Computed values

1. tetragonal Co<sub>2</sub>PdNi<sub>2</sub> [I4mm, no. 107], (110) face, 7.1 Å film: LDA E<sub>surf</sub> 2.6 J/m^2
2. SiC3 [Imm2]: GFN1-xTB (tight binding) transverse elastic wave velocity in the polycrystal 8.072 km/s, Debye temperature derived from elastic moduli 1310 K